DFT results

Compound & Symmetry & Functional & Result \\
\hline
Ba$_{3}$Cu$_{2}$Ge$_{4}$ & C2/m & r2SCAN & (ρλ)_max (worst transport axis) 46.2 ×10⁻¹⁶ Ω m² \\
NiPt3 & Pnma & r2SCAN & (ρλ)_max (worst transport axis) 13.6 ×10⁻¹⁶ Ω m²; spin polarisation of the current 39 % \\
CrPt2Cu & I4/mmm & r2SCAN & (ρλ)_max (worst transport axis) 43.6 ×10⁻¹⁶ Ω m² \\
ScRuSn$_{2}$ & I4/mmm & r2SCAN & (ρλ)_max (worst transport axis) 16.5 ×10⁻¹⁶ Ω m² \\
C40 niobium disilicide & P6$_{4}$22 & r2SCAN & (ρλ)_max (worst transport axis) 20.4 ×10⁻¹⁶ Ω m² \\
Nb$_{5}$Ru$_{6}$Au & Immm & r2SCAN & (ρλ)_max (worst transport axis) 19.9 ×10⁻¹⁶ Ω m² \\
Ag$_{5}$Zn$_{2}$ & C2/c & r2SCAN & (ρλ)_max (worst transport axis) 15.2 ×10⁻¹⁶ Ω m² \\
Pd$_{5}$PtAg$_{6}$ & Immm & r2SCAN & (ρλ)_max (worst transport axis) 15.2 ×10⁻¹⁶ Ω m² \\
Ni2Zn2Al & Imma & r2SCAN & (ρλ)_max (worst transport axis) 20.5 ×10⁻¹⁶ Ω m² \\
Zr$_{2}$TaGa$_{2}$ & P4/mbm & r2SCAN & (ρλ)_max (worst transport axis) 19.1 ×10⁻¹⁶ Ω m² \\
Ba$_{2}$CuAu$_{6}$Si & R$\bar{3}$m & r2SCAN & (ρλ)_max (worst transport axis) 30.7 ×10⁻¹⁶ Ω m² \\
Zr$_{6}$GaP$_{2}$ & P$\bar{6}$2m & r2SCAN & (ρλ)_max (worst transport axis) 67.8 ×10⁻¹⁶ Ω m² \\
LiSr3In2 & P-3m1 & r2SCAN & (ρλ)_max (worst transport axis) 42.7 ×10⁻¹⁶ Ω m²; spin polarisation of the current -15 % \\
La$_{3}$Mg$_{2}$Pd$_{3}$In & Amm2 & r2SCAN & (ρλ)_max (worst transport axis) 35.6 ×10⁻¹⁶ Ω m² \\
Ca$_{2}$Ru$_{2}$Ga$_{3}$ & C2/m & r2SCAN & (ρλ)_max (worst transport axis) 36.6 ×10⁻¹⁶ Ω m² \\
ScNi$_{2}$Ga & P6$_{3}$/mmc & r2SCAN & (ρλ)_max (worst transport axis) 13.5 ×10⁻¹⁶ Ω m² \\
SrRh$_{2}$SiP & I4mm & r2SCAN & (ρλ)_max (worst transport axis) 17.6 ×10⁻¹⁶ Ω m² \\
Ca$_{2}$Pt$_{3}$Al$_{9}$ & Cmcm & r2SCAN & (ρλ)_max (worst transport axis) 73.5 ×10⁻¹⁶ Ω m² \\
V$_{6}$P$_{2}$N & C2/m & r2SCAN & (ρλ)_max (worst transport axis) 17.0 ×10⁻¹⁶ Ω m² \\
V3Ir5 & Amm2 & r2SCAN & (ρλ)_max (worst transport axis) 23.5 ×10⁻¹⁶ Ω m² \\
Pd$_{3}$Ge & Cmcm & r2SCAN & (ρλ)_max (worst transport axis) 14.3 ×10⁻¹⁶ Ω m² \\
WNi$_{15}$Al$_{4}$ & P4/mmm & r2SCAN & (ρλ)_max (worst transport axis) 70.8 ×10⁻¹⁶ Ω m²; spin polarisation of the current 12 % \\
LaPd2ZnAl & P4/nmm & r2SCAN & (ρλ)_max (worst transport axis) 24.0 ×10⁻¹⁶ Ω m² \\
silver(I) tellurate (Ag$_{2}$TeO$_{4}$) & C2/m & r2SCAN & (ρλ)_max (worst transport axis) 436 ×10⁻¹⁶ Ω m² \\
Ca$_{2}$Co$_{7}$ & R$\bar{3}$m & r2SCAN & (ρλ)_max (worst transport axis) 26.5 ×10⁻¹⁶ Ω m²; spin polarisation of the current 71 % \\
ScTa$_{2}$Fe$_{9}$ & R$\bar{3}$m & r2SCAN & (ρλ)_max (worst transport axis) 28.1 ×10⁻¹⁶ Ω m²; spin polarisation of the current 21 % \\
MgIn$_{12}$Sn$_{6}$ & R$\bar{3}$ & r2SCAN & (ρλ)_max (worst transport axis) 17.4 ×10⁻¹⁶ Ω m² \\
Zr2MnNi2 & Immm & r2SCAN & (ρλ)_max (worst transport axis) 22.9 ×10⁻¹⁶ Ω m² \\
LaPdGa$_{3}$ & I4mm & r2SCAN & (ρλ)_max (worst transport axis) 18.3 ×10⁻¹⁶ Ω m² \\
UTcS$_{3}$ & Pnma & r2SCAN & (ρλ)_max (worst transport axis) 71.4 ×10⁻¹⁶ Ω m²; spin polarisation of the current 100 % \\
Mo3Mn3B4 & Amm2 & r2SCAN & (ρλ)_max (worst transport axis) 31.1 ×10⁻¹⁶ Ω m² \\
Ca3Cu2Si3 & Cmcm & r2SCAN & (ρλ)_max (worst transport axis) 53.7 ×10⁻¹⁶ Ω m² \\